DFT-r2SCAN predicts that silver(II) sulphate (AgSO4) (space group P-1) (temp. 300 K) has a frequency at which the normalised accumulated lattice thermal conductivity reaches 90% of 186 cm^-1.
DFT-r2SCAN predicts that Ba3TiIr2O9 (space group P63/mmc) has a magnitude of the Ir spin magnetic moment with spin-orbit coupling of 0.31 μB.
DFT-r2SCAN gives the 197Au Mössbauer spectrum of V12AuSi3 (space group Pmmm) a nuclear quadrupole splitting of Au of -0.69 mm/s, a zz component of the Au electric-field-gradient tensor in its principal axis system of -5.99 ×10²¹ V/m² and a η of the EFG at Au of 0.70.
r2SCAN+SOC predicts that CsFeMo2O8 (space group P-3m1) has an orbital moment of Fe for a-axis magnetisation of 0.010 μB and a μ_orb of Fe (spins ∥ [0.50 1 0.08]) of 0.010 μB.
r2SCAN+U shifted to the HSE06 gap gives Ca2TiMoO6 (space group P-1) a refractive index at a wavelength of 589 nm of 2.04.
DFT-r2SCAN predicts that orthorhombic yttrium molybdate (space group Pbcn) has a one-dimensional rms displacement of Y atoms at 298 K of 0.107 Å, a one-dimensional rms displacement of Mo atoms at 298 K of 0.116 Å and a one-dimensional rms displacement of O atoms at 298 K of 0.182 Å.
DFT-r2SCAN gives the 197Au Mössbauer spectrum of Fe2CoAuN (space group P4/mmm) a nuclear quadrupole splitting of Au of -0.37 mm/s, a zz component of the Au electric-field-gradient tensor in its principal axis system of -3.48 ×10²¹ V/m² and a η of the EFG at Au of 0.00.
DFT-r2SCAN predicts that Ti2FeCo3 (space group R-3m) has a bulk modulus B of 164 GPa.
r2SCAN+U+rVV10 predicts that Ag3MnBr2Cl6 (space group P-1) has an atomic volume of 23.7 A^3/atom.
DFT-HSE06 predicts that interstitial Pt in amorphous ZrO2 (mean over sites) (remark: this method missed its lab check; a learned potential made the glass) has a vertical transition level (-1 → 0) relative to the valence band maximum of 2.85 eV and a vertical CTL (-1 → 0) depth from the CBM of 2.36 eV.
r2SCAN+SOC predicts that BaCoZnGa2 (space group P4/mmm) has an orbital contribution to the Ba magnetic moment with spins oriented along the c axis of -0.002 μB and an orbital moment of Ba for a-axis magnetisation of -0.003 μB.
r2SCAN+rVV10 predicts that the 197Au Mössbauer spectrum of RhAu2Bi8 (space group C2/m) has a nuclear quadrupole splitting of Au of -1.50 mm/s, a zz component of the Au electric-field-gradient tensor in its principal axis system of -13.9 ×10²¹ V/m² and a η of the EFG at Au of 0.33.
r2SCAN+rVV10 predicts that Cs2Ag2Cd (space group R-3m) has a zz component of the Cs electric-field-gradient tensor in its principal axis system of -5.62 ×10²¹ V/m², a η of the EFG at Cs of 0.00, an absolute value of the nuclear quadrupole coupling constant of cesium of 0.466 MHz, a position of the highest-frequency peak in the cesium NQR spectrum of 0.100 MHz, a zz component of the Ag electric-field-gradient tensor in its principal axis system of 11.8 ×10²¹ V/m² and a η of the EFG at Ag of 0.00.
DFT-r2SCAN predicts that CrPt9Sn2 (space group P4/mmm) has a zz component of the Cr electric-field-gradient tensor in its principal axis system of -0.79 ×10²¹ V/m², an absolute value of the nuclear quadrupole coupling constant of chromium of 2.88 MHz and a position of the highest-frequency peak in the chromium NQR spectrum of 1.44 MHz.
DFT-r2SCAN gives the 197Au Mössbauer spectrum of Zr2RhAu (space group P4/mmm) a nuclear quadrupole splitting of Au of -0.80 mm/s, a zz component of the Au electric-field-gradient tensor in its principal axis system of -7.52 ×10²¹ V/m² and a η of the EFG at Au of 0.00.
DFT-r2SCAN gives YCoSb (space group Pnma) a Curie transition temperature of 351 K.